[PBEsol ΔSCF on r2SCAN+rVV10 geometries] amorphous HfO2 surface with OH at an areal density of 6.7 nm⁻², C atom (bonded to 3 H and N) of intact adsorbed HNEtMe, coverage 0.84 per nm² (remark: its lab check passed, but had no case like this; one small patch, and a learned potential made the glass): binding energy Eb of the carbon 1s level with respect to the vacuum level of the surface without adsorbates (calibrated to one measured line) = 290.34 eV
[PBEsol ΔSCF on r2SCAN+rVV10 geometries] TMS-silylated amorphous SiO2 with 2.1 O-SiMe3 and 2.1 OH per nm², C atom (in C2H4O; bonded to 3 H and C) of reacted MeCHO (turned into C3H7O (with CH3 from the slab, on Si)), coverage 0.69 per nm² (remark: its lab check passed, but had no case like this; one small patch, and a learned potential made the glass; the surface is metastable, as it has a lower form; other products may be lower): binding energy Eb of the carbon 1s level with respect to the vacuum level of the surface without adsorbates (calibrated to one measured line) = 289.74 eV
[PBEsol ΔSCF on r2SCAN+rVV10 geometries] bare Si(100), with buckled dimers (p(2×2)), C atom (in C8H21N2Si; bonded to N and 3 C; C-N 1.48 Å, C-C 1.53 Å) of reacted SiH2(NHtBu)2 (split into C8H21N2Si (on Si) and H (on Si)), coverage 0.42 per nm² (remark: its lab check passed, but had no case like this; other products may be lower): binding energy Eb of the carbon 1s level with respect to the vacuum level of the surface without adsorbates (calibrated to one measured line) = 291.58 eV